Calculated properties

* MgZnSn2O6 (space group R3), Ga substituting for Zn, 1 in 4: PET-OMat-S (machine-learned potential) substitution energy E_sub -0.20 eV
* HfSTe (space group P3m1), ultrathin sheet, number of layers: 3: LDA cleavage energy 0.22 J/m2
* chalcopyrite AgInSe2 (space group I-42d), neutral Ag-on-In antisite (Ag_In), 32-atom supercell, elemental reference states: PET-OMat-S (machine-learned potential) defect formation energy 1.99 eV
* Hf2TiC3 (space group P2/m), Sc substituting for Hf (site 2 of 3), 25% Sc: GGA-PBE DOS near EF (about ±0.4 eV) 0.222 states/eV per atom